Computed values

Within DFT-r2SCAN, a neutral vacant Cd site (site 2 of 2) in ZnCd4Te5 [#119] (30-atom cell) is found to have an avg. 1NN radial relaxation around the defect (+ outward, − inward) of -0.211 Å and a maximum host-atom displacement of 0.256 Å.
Within DFT-r2SCAN, a neutral N vacancy (site 1 of 7) in GaAl7N7As [Pm] (32-atom cell) is found to have an avg. 1NN radial relaxation around the defect (+ outward, − inward) of -0.035 Å and a maximum host-atom displacement of 0.114 Å.
A neutral Mg antisite on the Zn site (site 2 of 3) in Zn3HgMgTe5 [#8] (30-atom cell) was studied in DFT-r2SCAN, where its avg. 1NN radial relaxation around the defect (+ outward, − inward) equals 0.106 Å and its maximum host-atom displacement equals 0.110 Å.
Within DFT-PBEsol, a neutral vacant O site in V2UO6 [#162] (27-atom cell) is found to have an avg. 1NN radial relaxation around the defect (+ outward, − inward) of 0.156 Å and a maximum host-atom displacement of 0.181 Å.
A neutral Cu-on-In antisite in Cu2InAlO4 [Pmma] (32-atom cell) was studied in DFT-r2SCAN, where its avg. 1NN radial relaxation around the defect (+ outward, − inward) equals -0.048 Å and its maximum host-atom displacement equals 0.107 Å.
Within DFT-r2SCAN, a neutral Ge antisite on the C site in SnGe7C2 [#119] (50-atom cell) is found to have an avg. 1NN radial relaxation around the defect (+ outward, − inward) of 0.371 Å and a maximum host-atom displacement of 0.441 Å.
Within DFT-r2SCAN, a neutral vacant Cr site (next to 4 Cr and 4 V) in Cr5V [#65] (24-atom cell) is found to have an avg. 1NN radial relaxation around the defect (+ outward, − inward) of -0.039 Å and a maximum host-atom displacement of 0.062 Å.
Within DFT-HSE06, a neutral vacant F site (4-fold site) in CaF2 [#62] (24-atom cell) is found to have an avg. 1NN radial relaxation around the defect (+ outward, − inward) of 0.003 Å and a maximum host-atom displacement of 0.044 Å.
A neutral vacant La site in RuMnLaP2 [#119] (25-atom cell) was studied in DFT-r2SCAN, where its avg. 1NN radial relaxation around the defect (+ outward, − inward) equals -0.010 Å and its maximum host-atom displacement equals 0.090 Å.
A neutral vacant Ni site (site 3 of 3) in Ni5Pt3Fe4 [#6] (24-atom cell) was studied in DFT-PBEsol, where its avg. 1NN radial relaxation around the defect (+ outward, − inward) equals -0.012 Å and its maximum host-atom displacement equals 0.050 Å.
Within DFT-r2SCAN, a neutral vacant In site in In2AgNb [#123] (32-atom cell) is found to have an avg. 1NN radial relaxation around the defect (+ outward, − inward) of -0.059 Å and a maximum host-atom displacement of 0.155 Å.
A neutral Sc antisite on the Cu site in AlZnCuSc [#216] (32-atom cell) was studied in DFT-r2SCAN, where its avg. 1NN radial relaxation around the defect (+ outward, − inward) equals 0.117 Å and its maximum host-atom displacement equals 0.143 Å.
A neutral vacant Cu site (10-fold site) in Cu12Sr [#12] (26-atom cell) was studied in DFT-r2SCAN, where its avg. 1NN radial relaxation around the defect (+ outward, − inward) equals -0.022 Å and its maximum host-atom displacement equals 0.096 Å.
A neutral vacant Sb site (site 7 of 7) in Al6GaSb7 [#160] (42-atom cell) was studied in DFT-r2SCAN, where its avg. 1NN radial relaxation around the defect (+ outward, − inward) equals -0.341 Å and its maximum host-atom displacement equals 0.648 Å.
Within DFT-r2SCAN, a neutral vacant Te site (next to 2 Hg and 2 Zn) in ZnHgSeTe [#6] (24-atom cell) is found to have an avg. 1NN radial relaxation around the defect (+ outward, − inward) of -0.161 Å and a maximum host-atom displacement of 0.818 Å.
A neutral Ir-on-La antisite in La3IrNi2Sn3 [P31m] (27-atom cell) was studied in DFT-r2SCAN, where its avg. 1NN radial relaxation around the defect (+ outward, − inward) equals -0.021 Å and its maximum host-atom displacement equals 0.182 Å.
Within DFT-r2SCAN, a neutral vacant Ni site in NiRh2Ta [#139] (32-atom cell) is found to have an avg. 1NN radial relaxation around the defect (+ outward, − inward) of -0.004 Å and a maximum host-atom displacement of 0.024 Å.
A neutral vacant P site in SnBa4P [#123] (24-atom cell) was studied in DFT-r2SCAN, where its avg. 1NN radial relaxation around the defect (+ outward, − inward) equals 0.140 Å and its maximum host-atom displacement equals 0.142 Å.
A neutral vacant Al site (site 4 of 5) in Al12Ga3Zn [#123] (32-atom cell) was studied in DFT-r2SCAN, where its avg. 1NN radial relaxation around the defect (+ outward, − inward) equals -0.076 Å and its maximum host-atom displacement equals 0.168 Å.
A neutral Al antisite on the Ca site in Al4Ga3MgCa2 [#115] (30-atom cell) was studied in DFT-r2SCAN, where its avg. 1NN radial relaxation around the defect (+ outward, − inward) equals -0.011 Å and its maximum host-atom displacement equals 0.140 Å.
Within DFT-r2SCAN, a neutral vacant Ca site in CaBaSbBr [#166] (32-atom cell) is found to have an avg. 1NN radial relaxation around the defect (+ outward, − inward) of 0.134 Å and a maximum host-atom displacement of 0.176 Å.
Within DFT-r2SCAN, a neutral N antisite on the P site (site 2 of 3) in In6NP3As2 [#8] (36-atom cell) is found to have an avg. 1NN radial relaxation around the defect (+ outward, − inward) of -0.297 Å and a maximum host-atom displacement of 0.319 Å.
A neutral vacant Te site (site 4 of 4) in HgCd5Te6 [#146] (24-atom cell) was studied in DFT-r2SCAN, where its avg. 1NN radial relaxation around the defect (+ outward, − inward) equals -0.394 Å and its maximum host-atom displacement equals 0.862 Å.
A neutral vacant S site (site 1 of 10) in NbSn3TiS10 [#156] (45-atom cell) was studied in r2SCAN+D3(BJ), where its avg. 1NN radial relaxation around the defect (+ outward, − inward) equals -0.003 Å and its maximum host-atom displacement equals 0.689 Å.